Calculated properties

When a Hg-for-Au substitution (Hg_Au) in L10 AuCu (1 out of 16) is calculated with r2SCAN meta-GGA, the density of states within about 0.4 eV of the Fermi level is 0.269 states/eV per atom.